Relaxed structures from a DFT study of interstitial H near the interface of Al2O3 on Si(001)

They can include metastable forms and reference structures, such as a clean host or a free molecule. Learned potentials proposed many of the starting structures, and made any amorphous part.

A periodic cell (Al54H5O93Si104, charge -1), relaxed in r2SCAN:
256
Lattice="10.8885 0 0 0 10.8885 0 0.0498 0.3116 31.9149" pbc="T T T"
O 1.436 4.24 0.032
O 4.027 7.096 0.094
Si 8.364 2.58 0.538
Si 0.226 5.296 0.52
Si 5.098 5.924 0.521
Si 5.998 10.431 0.487
Si 7.728 8.765 0.633
Si 10.691 0.443 0.671
Si 2.552 3.19 0.688
Si 3.036 8.257 0.707
Si 6.859 1.342 1.831
Si 1.373 6.966 1.796
Si 6.795 6.976 1.832
Si 9.553 4.169 1.867
Si 9.487 9.701 1.873
Si 1.422 1.552 1.951
Si 4.096 4.346 1.971
Si 4.304 9.682 1.993
Si 5.507 2.846 3.141
Si 2.833 0.16 3.227
Si 8.194 5.595 3.156
Si 0.026 8.319 3.165
Si 8.198 0.142 3.339
Si 10.886 2.861 3.315
Si 2.699 5.665 3.302
Si 5.534 8.274 3.367
Si 6.845 4.223 4.538
Si 1.407 9.681 4.545
Si 4.146 1.547 4.589
Si 1.373 4.255 4.635
Si 9.548 6.965 4.554
Si 9.555 1.507 4.676
Si 4.095 6.965 4.667
Si 6.872 9.649 4.7
Si 5.481 5.568 5.945
Si 0.061 0.133 5.959
Si 5.479 0.169 5.981
Si 2.762 2.885 5.959
Si 8.182 2.897 5.975
Si 0.01 5.622 5.966
Si 2.738 8.346 5.976
Si 8.236 8.29 6.008
Si 1.404 1.51 7.325
Si 6.836 1.528 7.348
Si 4.121 4.236 7.323
Si 9.548 4.255 7.335
Si 6.836 6.93 7.332
Si 1.386 6.977 7.335
Si 4.103 9.696 7.337
Si 9.596 9.676 7.338
Si 2.746 0.153 8.704
Si 8.22 0.153 8.685
Si 0.024 2.871 8.678
Si 5.467 2.892 8.696
Si 2.765 5.605 8.677
Si 8.196 5.596 8.712
Si 0.045 8.335 8.711
Si 5.472 8.317 8.68
Si 4.11 1.518 10.037
Si 1.391 4.243 10.025
Si 6.851 9.676 10.039
Si 9.556 1.517 10.076
Si 6.836 4.237 10.069
Si 4.123 6.956 10.062
Si 9.553 6.991 10.051
Si 1.386 9.689 10.09
Si 5.512 0.188 11.371
Si 2.738 2.868 11.379
Si 8.162 2.856 11.438
Si 0.029 5.622 11.37
Si 5.513 5.62 11.436
Si 2.752 8.31 11.421
Si 8.197 8.328 11.441
Si 10.9 0.152 11.465
Si 4.169 4.17 12.697
Si 9.518 4.297 12.707
Si 4.163 9.707 12.686
Si 1.39 1.536 12.789
Si 6.807 1.506 12.845
Si 1.369 6.944 12.779
Si 6.883 6.969 12.856
Si 9.51 9.69 12.852
Si 10.834 2.957 14.049
Si 2.813 5.521 13.987
Si 5.514 8.431 14.108
Si 2.802 11.005 14.052
Si 5.359 2.788 14.195
Si 8.237 5.557 14.239
Si 10.862 8.281 14.173
Si 8.136 0.157 14.27
Si 4.135 6.966 15.252
Si 1.428 4.218 15.357
Si 1.425 9.666 15.378
Si 9.492 1.665 15.51
Si 6.779 4.155 15.521
Si 3.996 1.31 15.716
Si 9.569 6.938 15.684
Si 6.763 9.688 15.721
Si 0.45 0.607 16.402
Si 2.123 2.289 16.536
Si 5.669 5.886 16.635
Si 2.661 8.123 16.62
Si 0.494 5.812 16.749
H 3.19 0.286 16.862
Si 7.965 2.733 17.039
Si 7.949 8.089 17.029
Si 5.628 0.455 17.106
O 1.55 7.015 17.183
O 6.827 6.889 17.302
O 7.033 1.367 17.542
H 0.14 0.321 17.838
H 4.856 5.363 17.751
O 3.614 8.639 17.802
O 2.154 2.416 18.201
O 0.412 5.04 18.199
O 8.486 8.741 18.409
O 8.323 3.359 18.467
O 5.264 0.361 18.761
Al 1.644 0.842 19.188
Al 1.062 3.62 19.217
O 1.509 10.014 19.283
Al 7.048 0.878 19.414
Al 3.743 8.248 19.464
O 8.808 0.594 19.609
O 2.502 4.675 19.588
O 5.455 7.614 19.617
O 0.377 2.032 19.693
Al 1.168 6.044 19.724
O 5.429 4.695 19.818
O 7.942 5.602 19.86
Al 8.664 9.625 19.939
Al 6.279 6.147 20.021
O 2.261 7.461 20.027
Al 7.67 3.766 20.13
O 10.702 7.206 20.082
O 6.612 2.295 20.316
Al 4.45 0.199 20.398
Al 0.874 8.774 20.351
O 6.944 10.172 20.384
O 2.91 1.051 20.454
Al 9.864 1.582 20.623
Al 3.912 4.422 20.553
O 0.282 4.677 20.563
Al 9.143 6.619 20.695
O 4.297 9.393 20.706
O 10.186 9.616 20.817
Al 6.04 8.708 20.974
O 8.1 8.089 21.09
O 9.098 3.119 21.164
O 4.14 3.028 21.614
O 6.137 6.591 21.786
O 5.231 0.727 21.916
Al 2.814 1.89 22.013
Al 5.864 2.493 22.048
O 3.43 5.484 21.998
O 10.614 0.92 22.063
O 6.95 4.044 22.054
Al 10.451 4.42 22.13
O 1.397 9.2 22.115
O 9.104 5.682 22.233
O 1.532 3.104 22.366
Al 10.667 10.023 22.519
Al 4.677 6.451 22.742
O 6.23 9.117 22.746
O 7.38 1.655 22.905
Al 8.231 8.429 22.883
Al 6.686 10.916 22.881
Al 8.341 3.104 22.966
Al 2.193 4.632 22.958
O 0.738 5.589 23.05
Al 7.243 5.564 23.085
O 10.017 8.29 23.184
O 2.192 0.889 23.312
O 4.003 7.944 23.261
O 8.367 10.2 23.257
Al 2.447 8.744 23.401
Al 0.448 1.815 23.495
O 10.085 3.168 23.451
Al 10.923 6.973 23.936
O 5.305 2.725 23.957
O 5.505 5.566 23.991
O 7.678 7.135 23.956
O 7.963 4.335 24.308
Al 5.003 9.166 24.265
O 10.783 10.787 24.257
O 3.003 4.125 24.423
O 5.75 10.817 24.487
O 1.487 7.817 24.571
Al 4.767 4.197 24.696
O 3.213 9.742 24.715
Al 9.158 10.465 24.835
Al 2.152 0.427 25.064
Al 5.087 1.411 25.069
O 1.051 2.047 25.285
O 10.27 6.149 25.353
Al 8.885 5.056 25.582
Al 7.416 7.668 25.635
O 5.729 8.284 25.644
O 3.457 1.559 25.682
O 8.572 9.032 25.708
Al 2.334 3.142 25.836
O 8.577 0.596 26.183
Al 2.021 8.434 26.185
O 7.738 6.093 26.442
O 1.457 10.213 26.434
O 4.512 4.333 26.477
O 5.885 2.002 26.551
O 1.864 4.896 26.563
O 9.885 4.218 26.805
O 3.488 7.429 26.75
Al 0.295 5.742 26.906
Al 3.414 5.695 27.05
Al 7.367 1.361 27.162
O 0.818 7.517 27.177
Al 5.203 8.105 27.411
Al 8.243 9.745 27.363
O 2.753 2.877 27.717
Al 4.741 2.854 27.665
O 7.259 8.286 27.69
Al 0.423 10.858 27.73
Al 9.682 2.971 27.981
O 9.953 9.719 27.959
O 7.971 2.643 28.16
Al 7.627 6.586 28.165
O 7.064 10.884 28.211
O 10.627 1.515 28.323
O 5.665 6.533 28.253
O 4.692 9.419 28.373
O 9.449 6.886 28.524
Al 10.66 8.127 28.477
O 0.524 5.228 28.676
O 4.443 1.347 28.768
Al 1.916 4.19 28.83
O 3.331 5.27 28.832
Al 2.714 1.537 28.94
O 5.613 3.768 28.946
O 1.807 10.937 28.927
Al 5.464 10.747 29.112
O 7.969 5.22 29.285
Al 5.012 5.391 29.407
Al 7.297 3.63 29.516
Al 9.822 5.406 29.608
O 9.909 3.51 29.67
O 1.652 2.696 29.87
O 0.578 8.573 29.885
Al 10.86 2.076 30.169
Al 1.406 9.942 30.369
O 5.707 10.914 30.831
O 0.396 0.432 31.021
O 5.526 5.557 31.026
O 7.536 3.155 31.14
O 10.288 6.015 31.159
H 8.193 8.701 31.161
H 3.416 2.876 31.522
O 2.628 9.626 31.494
O 9.785 1.989 31.871

A periodic cell (Al54H5O93Si104, charge +1), relaxed in r2SCAN:
256
Lattice="10.8885 0 0 0 10.8885 0 0.0498 0.3116 31.9149" pbc="T T T"
O 1.455 4.249 0.023
O 4.03 7.092 0.107
Si 8.367 2.576 0.548
Si 0.238 5.296 0.519
Si 5.102 5.921 0.532
Si 6.001 10.43 0.488
Si 7.731 8.762 0.632
Si 10.69 0.432 0.68
Si 2.562 3.191 0.687
Si 3.04 8.255 0.711
Si 6.859 1.338 1.837
Si 1.377 6.964 1.801
Si 6.8 6.975 1.835
Si 1.427 1.551 1.947
Si 9.563 4.166 1.866
Si 9.484 9.693 1.881
Si 4.098 4.343 1.98
Si 4.308 9.682 1.994
Si 5.507 2.84 3.145
Si 2.836 0.159 3.223
Si 8.201 5.591 3.152
Si 0.027 8.313 3.166
Si 8.197 0.136 3.342
Si 10.891 2.856 3.312
Si 2.699 5.663 3.305
Si 5.537 8.271 3.366
Si 6.849 4.22 4.533
Si 1.41 9.678 4.538
Si 4.147 1.541 4.591
Si 1.373 4.25 4.634
Si 9.549 6.958 4.554
Si 9.557 1.504 4.671
Si 4.097 6.964 4.663
Si 6.872 9.645 4.701
Si 0.062 0.129 5.95
Si 5.482 5.565 5.935
Si 5.479 0.162 5.981
Si 2.76 2.879 5.956
Si 8.184 2.894 5.967
Si 0.01 5.614 5.964
Si 2.739 8.342 5.968
Si 8.236 8.285 6.004
Si 1.4 1.503 7.319
Si 6.84 1.525 7.341
Si 4.123 4.233 7.311
Si 9.547 4.248 7.33
Si 6.834 6.925 7.324
Si 1.387 6.972 7.326
Si 4.102 9.687 7.334
Si 9.599 9.673 7.327
Si 2.742 0.145 8.694
Si 8.227 0.15 8.674
Si 0.019 2.862 8.673
Si 5.468 2.891 8.682
Si 2.765 5.598 8.664
Si 8.192 5.591 8.701
Si 0.044 8.329 8.696
Si 5.473 8.309 8.675
Si 4.108 1.518 10.014
Si 1.386 4.24 10.009
Si 9.55 6.989 10.032
Si 6.858 9.674 10.023
Si 9.554 1.509 10.077
Si 6.835 4.232 10.059
Si 4.122 6.942 10.053
Si 1.382 9.68 10.078
Si 5.513 0.19 11.34
Si 10.905 5.614 11.348
Si 2.732 2.861 11.358
Si 8.159 2.858 11.433
Si 5.52 5.615 11.432
Si 2.746 8.296 11.404
Si 8.198 8.323 11.425
Si 10.903 0.138 11.461
Si 4.181 9.688 12.64
Si 4.15 4.17 12.68
Si 9.517 4.298 12.699
Si 1.383 1.539 12.777
Si 6.811 1.483 12.83
Si 1.366 6.923 12.754
Si 6.891 6.969 12.845
Si 9.505 9.684 12.849
Si 2.883 0.148 14.008
Si 10.822 2.95 14.043
Si 2.781 5.495 13.981
Si 5.539 8.462 14.085
Si 5.425 2.859 14.168
Si 8.239 5.564 14.23
Si 10.828 8.208 14.156
Si 8.128 0.152 14.274
Si 4.158 6.957 15.159
Si 1.245 9.86 15.154
Si 1.419 4.183 15.368
Si 9.422 1.719 15.502
Si 4.074 1.478 15.577
Si 6.775 4.208 15.552
Si 9.549 6.922 15.712
Si 6.752 9.7 15.734
Si 0.361 0.69 16.415
H 1.995 9.322 16.422
Si 2.133 2.286 16.594
Si 5.637 5.923 16.652
Si 2.798 7.934 16.697
Si 0.474 5.774 16.76
Si 7.937 8.105 17.046
Si 5.573 0.442 17.121
Si 7.907 2.757 17.062
O 1.532 7.02 17.116
O 6.798 6.921 17.287
O 6.939 1.399 17.527
H 4.794 5.418 17.754
O 3.682 8.585 17.833
H 0.113 11.055 17.785
O 0.441 5.031 18.211
O 2.21 2.339 18.251
O 8.506 8.745 18.405
O 8.29 3.36 18.482
O 5.17 0.363 18.749
O 1.527 10.016 19.245
Al 1.633 0.843 19.318
Al 1.053 3.617 19.273
Al 7.024 0.881 19.434
Al 3.772 8.227 19.529
O 8.784 0.603 19.603
O 2.493 4.66 19.619
O 5.471 7.608 19.64
O 0.337 2.028 19.662
O 5.408 4.71 19.811
Al 1.162 6.035 19.795
O 7.939 5.608 19.879
Al 8.652 9.628 19.946
O 2.259 7.46 20.003
Al 6.278 6.139 20.078
O 10.704 7.207 20.105
Al 7.658 3.768 20.173
O 6.587 2.297 20.324
O 6.911 10.155 20.319
Al 0.873 8.785 20.356
O 2.894 1.035 20.546
Al 4.443 11.085 20.457
Al 9.838 1.582 20.639
Al 3.913 4.423 20.59
O 0.249 4.671 20.572
Al 9.142 6.618 20.734
O 4.299 9.387 20.74
O 10.193 9.636 20.793
Al 6.061 8.701 21.007
O 8.099 8.106 21.105
O 9.085 3.111 21.175
O 4.148 3.027 21.635
O 6.132 6.609 21.818
O 5.254 0.722 21.942
O 10.644 0.923 22.043
O 3.431 5.501 22.012
Al 2.807 1.927 22.081
Al 5.864 2.495 22.087
O 6.945 4.054 22.06
O 1.401 9.216 22.107
Al 10.474 4.415 22.173
O 9.109 5.671 22.255
O 1.525 3.146 22.353
Al 10.654 10.028 22.523
Al 4.674 6.46 22.784
O 6.246 9.133 22.764
O 7.388 1.666 22.918
Al 8.226 8.44 22.916
Al 6.693 10.929 22.937
Al 8.345 3.113 22.989
Al 2.198 4.651 22.991
O 0.746 5.613 23.055
Al 7.24 5.566 23.126
O 10.02 8.299 23.175
O 8.384 10.218 23.25
O 4 7.961 23.273
O 2.18 0.918 23.356
Al 2.448 8.776 23.416
Al 0.425 1.776 23.549
O 10.088 3.152 23.465
O 5.31 2.72 23.975
O 5.506 5.556 24.011
Al 10.922 6.99 23.961
O 7.678 7.139 23.978
O 10.759 10.827 24.247
O 7.967 4.335 24.322
Al 4.998 9.18 24.295
O 3.011 4.103 24.427
O 5.768 10.825 24.525
O 1.481 7.852 24.581
Al 4.768 4.19 24.729
O 3.234 9.783 24.704
Al 9.146 10.492 24.85
Al 2.182 0.448 25.11
Al 5.099 1.419 25.11
O 1.054 2.048 25.324
O 10.264 6.152 25.361
Al 8.882 5.057 25.607
O 3.471 1.58 25.726
Al 7.411 7.674 25.669
O 5.719 8.278 25.654
O 8.559 9.052 25.7
Al 2.322 3.167 25.875
O 8.578 0.621 26.191
Al 2.003 8.426 26.219
O 1.457 10.213 26.437
O 4.492 4.336 26.5
O 1.857 4.923 26.526
O 7.727 6.085 26.455
O 5.896 2.026 26.576
O 9.886 4.22 26.82
O 3.476 7.433 26.766
Al 0.292 5.734 26.923
Al 3.388 5.698 27.075
Al 7.373 1.373 27.188
O 0.805 7.511 27.192
Al 5.189 8.102 27.423
Al 8.239 9.749 27.372
Al 4.731 2.859 27.688
O 7.266 8.279 27.677
Al 0.421 10.858 27.742
O 2.726 2.9 27.756
Al 9.688 2.975 28.004
O 9.95 9.716 27.959
O 7.976 2.648 28.188
Al 7.623 6.579 28.181
O 7.062 10.883 28.216
O 10.627 1.513 28.342
O 5.663 6.54 28.272
O 4.689 9.424 28.376
O 9.447 6.874 28.53
Al 10.648 8.124 28.493
O 0.532 5.215 28.688
O 4.433 1.348 28.772
Al 1.916 4.186 28.926
O 3.32 5.278 28.859
O 1.803 10.93 28.935
Al 2.704 1.534 28.957
O 5.606 3.772 28.964
Al 5.459 10.751 29.117
O 7.967 5.219 29.305
Al 5.009 5.397 29.424
Al 7.287 3.633 29.536
Al 9.821 5.401 29.622
O 9.918 3.509 29.693
O 1.653 2.673 29.923
O 0.572 8.567 29.898
Al 10.852 2.062 30.187
Al 1.404 9.934 30.378
O 5.706 10.919 30.835
O 0.387 0.414 31.033
O 5.531 5.551 31.041
O 7.534 3.153 31.158
O 10.294 6.019 31.167
H 8.203 8.695 31.163
H 3.443 2.883 31.532
O 2.63 9.623 31.501
O 9.783 1.978 31.888

A periodic cell (Al54H5O93Si104, charge +1), relaxed in HSE06:
256
Lattice="10.8885 0 0 0 10.8885 0 0.0498 0.3116 31.9149" pbc="T T T"
O 1.433 4.223 0.084
O 4.02 7.08 0.136
Si 0.228 5.284 0.546
Si 5.101 5.916 0.543
Si 6.002 10.417 0.505
Si 8.369 2.577 0.557
Si 10.694 0.452 0.687
Si 2.548 3.174 0.727
Si 3.027 8.238 0.736
Si 7.732 8.756 0.665
Si 6.868 1.326 1.847
Si 1.377 6.944 1.831
Si 9.556 4.158 1.894
Si 6.796 6.967 1.858
Si 9.495 9.696 1.892
Si 1.421 1.542 1.99
Si 4.108 4.327 1.99
Si 4.306 9.667 2.008
Si 2.841 0.142 3.247
Si 5.518 2.825 3.159
Si 8.198 5.583 3.177
Si 0.031 8.307 3.184
Si 10.888 2.85 3.342
Si 2.712 5.644 3.323
Si 8.208 0.129 3.356
Si 5.538 8.261 3.385
Si 4.161 1.525 4.606
Si 6.858 4.201 4.554
Si 9.559 6.946 4.571
Si 1.422 9.658 4.562
Si 9.566 1.487 4.698
Si 1.388 4.234 4.656
Si 4.109 6.944 4.684
Si 6.885 9.631 4.713
Si 0.078 0.11 5.972
Si 5.496 0.146 5.995
Si 2.777 2.859 5.974
Si 8.195 2.877 5.99
Si 5.497 5.545 5.955
Si 0.026 5.601 5.979
Si 2.753 8.32 5.99
Si 8.249 8.27 6.02
Si 1.424 1.479 7.337
Si 4.143 4.207 7.33
Si 9.569 4.228 7.345
Si 1.407 6.947 7.347
Si 6.856 6.903 7.34
Si 9.618 9.647 7.347
Si 4.123 9.666 7.346
Si 6.858 1.502 7.361
Si 2.768 0.118 8.713
Si 8.25 0.127 8.69
Si 0.045 2.841 8.685
Si 5.489 2.864 8.704
Si 2.789 5.57 8.682
Si 8.219 5.571 8.716
Si 0.067 8.302 8.718
Si 5.496 8.288 8.686
Si 4.138 1.482 10.039
Si 1.421 4.203 10.027
Si 6.888 9.642 10.035
Si 9.589 1.482 10.087
Si 6.865 4.205 10.07
Si 4.15 6.919 10.063
Si 9.583 6.952 10.057
Si 1.409 9.651 10.095
Si 5.55 0.152 11.361
Si 2.756 2.814 11.382
Si 8.197 2.832 11.438
Si 0.061 5.575 11.37
Si 5.551 5.592 11.435
Si 2.775 8.265 11.418
Si 8.233 8.298 11.437
Si 0.046 0.113 11.476
Si 4.179 4.146 12.673
Si 9.571 4.245 12.718
Si 4.207 9.656 12.658
Si 1.42 1.486 12.815
Si 6.859 1.456 12.836
Si 1.393 6.902 12.778
Si 6.929 6.938 12.846
Si 9.54 9.658 12.859
Si 2.817 5.461 13.987
Si 2.897 10.969 14.048
Si 5.472 2.842 14.144
Si 10.858 2.885 14.085
Si 5.559 8.404 14.088
Si 8.308 5.548 14.214
Si 10.888 8.236 14.171
Si 8.178 11.016 14.289
Si 4.212 6.883 15.197
Si 1.474 9.644 15.341
Si 1.455 4.146 15.376
Si 4.129 1.461 15.54
Si 6.879 4.152 15.502
Si 9.529 1.605 15.583
Si 9.606 6.911 15.7
Si 6.783 9.669 15.715
Si 0.527 0.558 16.444
Si 2.669 8.01 16.479
Si 2.2 2.252 16.581
Si 5.735 5.835 16.619
Si 0.517 5.748 16.766
Si 7.975 8.087 17.031
Si 5.607 0.44 17.088
Si 7.963 2.716 17.061
O 1.598 6.965 17.143
O 6.812 6.918 17.286
O 6.971 1.372 17.524
H 4.933 5.297 17.735
H 4.576 8.174 17.777
O 3.68 8.569 17.77
H 0.322 0.2 17.895
O 2.227 2.293 18.244
O 0.438 4.995 18.215
O 8.507 8.751 18.396
O 8.23 3.369 18.485
O 5.146 0.37 18.702
Al 1.677 0.769 19.303
Al 1.09 3.557 19.263
Al 7.028 0.912 19.416
O 1.844 9.845 19.356
O 5.311 7.726 19.547
O 8.769 0.613 19.619
O 2.494 4.637 19.599
Al 3.371 8.59 19.581
O 0.371 1.958 19.67
O 5.398 4.737 19.821
O 7.836 5.672 19.837
Al 1.121 5.977 19.774
Al 8.618 9.641 19.938
Al 6.164 6.252 19.958
O 10.643 7.15 20.104
O 2.169 7.422 20.057
Al 7.543 3.825 20.152
O 6.522 2.302 20.314
O 6.859 10.185 20.296
Al 4.506 0.292 20.449
Al 0.802 8.684 20.424
O 2.916 1.064 20.527
Al 9.821 1.623 20.628
Al 3.898 4.442 20.591
O 0.279 4.596 20.577
Al 9.045 6.649 20.694
O 10.219 9.664 20.724
O 4.254 9.497 20.782
Al 5.951 8.726 20.975
O 9.021 3.14 21.132
O 8.094 8.164 21.083
O 4.135 3.052 21.641
O 6.05 6.725 21.718
O 5.226 0.774 21.982
O 10.595 0.939 22.04
O 6.906 4.088 22.04
O 3.389 5.512 22.003
Al 2.831 1.912 22.089
Al 5.843 2.529 22.105
Al 10.416 4.467 22.145
O 1.352 9.194 22.122
O 9.049 5.695 22.202
O 1.546 3.111 22.405
Al 10.622 10.054 22.518
Al 4.634 6.503 22.727
O 6.223 9.173 22.742
O 7.364 1.7 22.917
Al 8.326 3.142 22.95
Al 8.178 8.476 22.894
Al 6.671 10.96 22.938
Al 2.162 4.659 22.983
O 0.705 5.631 23.029
Al 7.219 5.591 23.099
O 9.981 8.316 23.15
O 8.367 10.249 23.232
O 2.166 0.87 23.323
O 3.972 7.997 23.255
O 10.07 3.186 23.408
Al 2.42 8.8 23.43
Al 0.435 1.821 23.501
O 5.486 5.586 23.934
Al 10.9 7.017 23.948
O 7.639 7.164 23.944
O 5.295 2.762 23.982
O 10.747 10.831 24.238
O 7.964 4.37 24.288
Al 4.976 9.201 24.288
O 2.99 4.173 24.438
O 5.74 10.848 24.52
O 1.456 7.864 24.579
Al 4.752 4.241 24.707
O 3.204 9.776 24.732
Al 9.134 10.504 24.838
Al 2.144 0.46 25.092
Al 5.084 1.448 25.103
O 1.052 2.077 25.274
O 10.262 6.158 25.347
Al 8.876 5.07 25.59
Al 7.392 7.691 25.65
O 5.702 8.295 25.64
O 3.448 1.594 25.676
O 8.543 9.061 25.67
Al 2.331 3.17 25.851
O 8.539 0.612 26.185
Al 1.998 8.452 26.211
O 7.725 6.105 26.431
O 1.44 10.239 26.444
O 4.506 4.371 26.48
O 5.879 2.035 26.575
O 1.852 4.907 26.584
O 9.87 4.229 26.808
O 3.467 7.45 26.761
Al 0.277 5.753 26.921
Al 3.399 5.718 27.07
Al 7.355 1.381 27.195
O 0.795 7.527 27.177
Al 8.225 9.77 27.342
Al 5.191 8.123 27.42
O 7.26 8.292 27.644
O 2.766 2.897 27.723
Al 4.74 2.886 27.693
Al 0.417 10.866 27.765
O 9.933 9.734 27.928
Al 9.678 2.993 28.006
O 7.969 2.657 28.187
Al 7.622 6.594 28.163
O 7.056 10.891 28.219
O 10.623 1.532 28.337
O 5.666 6.559 28.265
O 4.698 9.437 28.381
O 9.439 6.896 28.529
Al 10.633 8.149 28.47
O 0.512 5.238 28.68
O 4.445 1.369 28.79
Al 1.913 4.21 28.829
O 3.329 5.288 28.841
O 1.812 10.962 28.944
Al 2.717 1.561 28.953
O 5.616 3.797 28.962
Al 5.462 10.76 29.134
O 7.972 5.235 29.29
Al 5.012 5.417 29.422
Al 7.297 3.651 29.544
Al 9.821 5.422 29.628
O 9.91 3.524 29.689
O 1.656 2.722 29.869
O 0.554 8.634 29.856
Al 10.869 2.093 30.181
Al 1.411 9.962 30.386
O 5.712 10.907 30.852
O 0.416 0.458 31.044
O 5.525 5.571 31.04
O 7.543 3.177 31.167
O 10.305 6.011 31.18
H 8.207 8.683 31.202
O 2.599 9.594 31.526
H 3.389 2.845 31.556
O 9.79 1.994 31.894
